Calculated properties

We ran r2SCAN+rVV10 on the etch step (*O)SiF3 + CH3F(g) → *OCH3 + SiF4(g) (CH3F breaking the last Si-O back bond; once the site has reacted with 1 HF) on α-quartz SiO₂(0001) slab at a geminal hydroxyl coverage of 9.7 OH/nm² (1.44 nm² slab model) (remark: not checked against measurements) and found that its energy of adsorption before reaction (negative = favourable) is -0.43 eV and its reaction energy ΔE at the most favourable site found (isolated reactants to isolated products) is 0.20 eV.